a C dangling bond (backed by three Si) with added H near the interface of SiO2 on the polar faces of 4H-SiC (model 3), 0.9 Å into the 4H-SiC from interface 2, the C face, (000-1), of 4H-SiC against SiO2; r2SCAN meta-GGA (remark: one site in one model; a lower structure may be missing; the same calculation in HSE06 missed its lab check); energy of the passivation reaction with atoms taken from or returned to H₂ molecules, for a Fermi level in the middle of the 4H-SiC band gap (negative when exothermic): -2.11 eV
O dangling bond (backed by one Si) with added H near the interface of SiO2 on Si(110), 5.8 Å into the a-SiO₂ from interface 1; HISS (remark: one site in one model; a lower structure may be missing; the same calculation in HSE06 missed its lab check); ΔE_pass (molecular H₂ reference, EF at Si midgap, negative if exothermic): -2.40 eV